We ran PET-OMat-S (machine-learned potential) on orthorhombic NbV$_3$C$_2$N$_2$ (No. 25) and found that its lowest optical phonon at the zone centre (negative if imaginary) is 146.8 cm⁻¹.
We ran HISS on monoclinic PtNb (No. 10) and found that its lowest optical phonon at the zone centre (negative if imaginary) is 87.38 cm⁻¹.